First-principles data

Compound	Method	Remark	Shortest bond from adsorbate Al to surface Al [Å]	Shortest bond from adsorbate Al to surface Sc [Å]	Shortest bond from adsorbate I to surface Sc [Å]	Shortest bond from adsorbate I to surface Al [Å]	Longest Al-C bond length within the adsorbate [Å]	Longest C-C bond length within the adsorbate [Å]
Al(MeCp)I adsorbed on Al/Sc-terminated Al3Sc(111)	rev-vdW-DF2	an adsorbate has partly split	2.69	3.00	2.95	3.10	2.40	1.50